1. Ag2Pd7La3 (No. 166): DFT (r2SCAN) mean Bader basin volume (La) 21.5 Å³, mean Bader basin volume (Pd) 19.3 Å³, mean Bader basin volume (Ag) 18.3 Å³